Calculated properties

formula, symmetry, case, theory, remark, result
Sn4S5, "I4/m, #87", "biaxial ε∥ = -1.2%, (110) plane", r2SCAN+D3(BJ), -, average DOS within approximately ±0.2 eV of the Fermi level 0.364 states/eV per atom; strain energy Es 2.357 meV atom⁻¹; mean in-plane stress σ∥ (positive = tensile) -1.336 GPa
EuIrGe2, "R-3m, #166", -, HSE12s, doubtful: it relaxed to a cell whose proportions differ from the given one's by over 8%, average DOS within approximately ±0.2 eV of the Fermi level 0.501 states/eV per atom; spin polarisation in the vicinity of the Fermi level 1.60 %; largest on-site spin moment 6.970 μ_B
MnInSn, "Pmmm, #47", -, r2SCAN, -, total magnetic moment per atom 0.00 μB per atom
MgPbS2, P63mc, -, r2SCAN+rVV10, -, electron effective mass 0.43 m_e
Ba3Mg2As4, "C2/m, #12", -, optB86b-vdW, doubtful: it includes the strain energy of another functional's geometry, formation energy from the elements -1.05 eV atom⁻¹
LaAuGe2, R-3m, -, PBEsol, -, Hill-averaged Poisson ratio 0.329; polycrystalline longitudinal sound velocity 3.858 km s⁻¹; transverse sound velocity vt of the polycrystalline aggregate 1.947 km s⁻¹; Debye temperature from elastic wave velocities 234.7 K
Ti2GeSi2, Immm, -, LAK, -, average DOS within approximately ±0.2 eV of the Fermi level 0.305 states/eV per atom
paramontroseite VO2, Pnma, "+2.4% biaxial strain in the (010) plane, other dimensions held", SevenNet-0 (machine-learned potential), doubtful: it relaxed to a cell whose proportions differ from the given one's by over 8%, softest optical mode frequency at q = 0 (negative if unstable) -67.72 cm⁻¹